First-principles data

formula; space group; case; functional; average DOS within approximately ±0.4 eV of the Fermi level [states/eV per atom]
NiGaSn; #216; point defect O_i^{0}, supercell of 24 atoms; LDA; 0.423